Calculated properties

| Crystal | Symmetry | System | experiment | Method | Remark | Calculated band gap Eg [eV] |
|---|---|---|---|---|---|---|
| VFe2Pd6 | Fmmm | - | - | PBEsol | doubtful | 0.00 |
| In2AuBaGe | I4mm, tetragonal | (100)-oriented surface, film 4.7 angstroms in thickness | - | HSE06 | - | 0.00 |
| SnHfS3Se | Imm2, orthorhombic | (110)-oriented surface, film 5.2 angstroms in thickness | - | HSE12s | - | 1.99 |
| As2O3 | C2, monoclinic | - | As2O3 (phase not stated): band gap 4.0 eV | r2SCAN+rVV10 | - | 3.82 |
| AlZnNO | Pca21, orthorhombic | (100)-oriented surface, film 13.7 angstroms in thickness | - | HSE06 | - | 3.01 |
| Pb2SrSe3 | C2/m, monoclinic | - | - | PBEsol | - | 0.86 |
| CaMg3 | P63/mmc | (10-11) surface, 15.7 Å film | - | MS-PBEl | - | 0.00 |
| ordered Hf0.75Zr0.25Se0.25Te1.75 | Cm, monoclinic | 2D sheet, 1L | - | HSE06+D3(BJ) | doubtful | 0.24 |